Task: estimate the r2SCAN result for NbNi₄Zn (space group F4̄3m, No. 216).
Answer: imaginary part of the interband dielectric function at 3 eV 16 and imaginary part of the interband dielectric function at 5 eV 8.6

Task: estimate the r2SCAN result for Pd6Cu5Te (space group Immm).
Answer: real dielectric function ε_1(633 nm) -7.8 and imaginary part of the dielectric constant at a wavelength of 633 nm 19

Task: estimate the r2SCAN result for Nb2Ni2In (space group P4/mbm).
Answer: 4d-projected electron count per Nb site in the occupied bands 4.3, band center ε_4d − E_F of occupied Nb states -2.72 eV, 3d-projected electron count per Ni site in the occupied bands 8.8, band center ε_3d − E_F of occupied Ni states -2.63 eV, 5s-projected electron count per In site in the occupied bands 1.0 and band center ε_5s − E_F of occupied In states -6.98 eV

Task: estimate the r2SCAN+U+rVV10 result for Cl₆CsMgMn (space group C2, No. 5).
Answer: atomic volume 30.0 A^3/atom